DFT results

rev-vdW-DF2 with spin-orbit coupling gives a 5-layer stack of MoS2 in AbA CaC AbA BaB AbA stacking (anion positions in capital letters, lowest atomic plane first) (remark: not checked against measurements) a conduction band minimum relative to the vacuum above (at 0.53 of the way from Γ to K) of -4.624 eV, a share of the conduction band minimum on layer 1 from the bottom of 10 %, a share of the conduction band minimum on layer 2 from the bottom of 34 %, a share of the conduction band minimum on layer 3 from the bottom of 30 %, a share of the conduction band minimum on layer 4 from the bottom of 18 % and a share of the conduction band minimum on layer 5 from the bottom of 7 %.